formula & symmetry & functional & result & lab value \\
\hline
tetragonal Pd$_3$Bi & I4/mmm & DFT-r2SCAN & density 12.70 g/cm³; energy above competing phases -6 meV/atom; cohesive energy 3.89 eV/atom; states at Fermi level 0.22 per eV per atom & - \\
NaCl-type zinc telluride & - & DFT-PBE & density 6.67 g/cm³; energy above competing phases 298 meV/atom; cohesive energy 1.93 eV/atom; states at Fermi level 0.59 per eV per atom & ZnTe (ZnS type, F-43m): cohesive energy 2.36 eV per atom (atomization enthalpy at 298 K, thermochemical cycle); ZnTe (cubic, F-43m): density 5.636 g/cm³ (single crystal, 298 K) \\
orthorhombic Na$_2$IrH$_7$ & Cmcm & DFT-r2SCAN & density 3.91 g/cm³; energy above competing phases -54 meV/atom; cohesive energy 2.93 eV/atom & - \\
AgPSe3 & C2/m & r²SCAN+rVV10 & density 5.31 g/cm³; energy above competing phases 15 meV/atom; cohesive energy 3.06 eV/atom & - \\